DFT results

YZr2Ga9 (P4/mmm, #123), neutral Zr-site vacancy, 24-atom cell by r²SCAN (remark: doubtful) => DOS near EF (about ±0.4 eV) 0.351 states/eV per atom
Ca5Pd4Au (P4/mmm, #123), neutral Ca-site vacancy (site 2 of 3), 40-atom cell, from the pure elements by BEEF-vdW (remark: doubtful: it includes the strain energy of another functional's geometry) => formation energy 2.45 eV
CaMgBi (I4/mmm, #139), (1 0 0) slab, 4.5 Å film by DFT-LDA (remark: doubtful: it includes the strain energy of another functional's geometry) => specific surface energy 0.85 J/m^2
MoNiB2 (Pnma, #62), (0 0 1) slab, 4.5 Å film by DFT-LDA => DOS near EF (about ±0.2 eV) 0.576 states/eV per atom
BaPb4Te5 (Immm, #71) by MS1 (remark: doubtful: it includes the strain energy of another functional's geometry) => formation enthalpy -0.66 eV/atom
CaNb2O6 (C2/m), (010) surface, 5.7 Å film by r2SCAN+D3(BJ)-ATM => specific surface energy 1.15 J/m^2
strontium selenite (SrSeO3) (P2_1/m, #11) by HSE => calculated lowest direct band-gap energy E_dir 5.202 eV
Al4SbTe3 (I4/mmm, #139) by r²SCAN => crystal density 5.192 g/cm^3, ⟨dNN⟩ 2.880 angstrom, unit-cell parameter a 5.811 angstrom, lattice parameter c 11.60 angstrom, mean interatomic distance between aluminum and its 6 nearest neighbouring atoms 2.904 angstrom
Zr3Co2Ga4 (P-6, #174), Ir atom occupying a Co lattice site (next to 3 Ga and 6 Zr), 1 in 6 by r²SCAN => energy of substitution -1.17 eV
La2ZrRh4Sb3 (P-4m2, #115), neutral Sb-site vacancy (4-fold site), 30-atom cell by HISS => DOS near EF (about ±0.4 eV) 0.488 states/eV per atom
Ba2Zn6Sn3 (P31m), Cs substituting for Ba, 1 in 6 by r²SCAN => unit-cell parameter a 8.275 angstrom, lattice parameter c 4.648 angstrom, average bond length at the dopant site (15 nearest neighbors) 3.699 angstrom, lattice volume change on a per-atom basis 1.890 %
Mg3Cd4S6Se (Cm, #8), As atom occupying a S lattice site (site 2 of 6), 1 in 12 by GGA-PBEsol (remark: doubtful: it relaxed to a cell whose proportions differ from the given one's by over 8%) => net μ_spin per cell 1 μB, maximum local spin moment 0.387 μB
Al6AsSb5 (C2, #5), (1 0 0) slab, 19.3 Å film by mBEEF (remark: doubtful: it includes the strain energy of another functional's geometry) => specific surface energy 0.67 J/m^2
NiBi2F8, Pb atom occupying a Bi lattice site in a sheet, 1 in 6 by HISS (remark: not the ground state) => conduction band minimum below the vacuum level 6.79 eV
Y4RuNi3 (P4/mmm, #123), neutral Y-site vacancy (next to 4 Ni and 4 Ru), 32-atom cell by r²SCAN => DOS near EF (about ±0.4 eV) 0.635 states/eV per atom
HfV3N4 (Pm-3m) by r²SCAN => DOS near EF (about ±0.4 eV) 0.845 states/eV per atom
stannite Cu2HgSnSe4 (I-42m) by BEEF-vdW (remark: doubtful: it includes the strain energy of another functional's geometry) => formation enthalpy -0.23 eV/atom
AuCu5 (P-62m, #189), (10-10) slab, 11.7 Å film by EAM (force field) => specific surface energy 1.56 J/m^2
ordered Sn0.5Ge1.5C (P3m1, #156), neutral Ge-site vacancy (site 1 of 3), 24-atom cell, from the pure elements by r²SCAN => formation energy 0.67 eV
ScAl3Te6 (R3, #146) by r²SCAN => polycrystalline shear wave velocity 2.058 km/s, elastic-constant Debye temperature TD 224.2 K
K2Sn3Te5 (C2/m, #12), (1 0 0) slab, 13.6 Å film by r²SCAN => conduction band minimum below the vacuum level 3.49 eV
HfSn2SiO8 (I-4m2), neutral Si vacancy, 48-atom cell, from the pure elements by GGA-PBEsol => formation energy 13.64 eV
zirconium monosulfide (ZrS) (P4/nmm, #129), Cl atom occupying a S lattice site, 1 in 16 by HSE => DOS near EF (about ±0.4 eV) 0.467 states/eV per atom
EuHg (Pm-3m, #221), (1 1 0) slab, 10.7 Å film by GGA-PBEsol => specific surface energy 0.72 J/m^2